Crystal, Case, Functional, Remark, O K-edge σ_abs at peak 1 of 4 [Mb], Oxygen K-edge photoabsorption cross section at peak 2 of 4 [Mb], Maximum cross-section of the 3rd of 4 peaks in the O K-edge absorption spectrum [Mb], σ_abs at the 4th of 4 O K-edge maxima [Mb]
amorphous InGaZnO4 (cooled at 270 K/ps), "O atom (neighbours Ga at 1.86 Å (which has 4 O), In at 2.10 Å (5 O), In at 2.15 Å (5 O)), defect-free, quenched sample 1, 1 eV broadening, energy scale calibrated to ZnO's measured peak", r²SCAN with a full core hole, not checked against measurements; a learned potential made the glass, 0.83, 1.04, 0.51, 0.30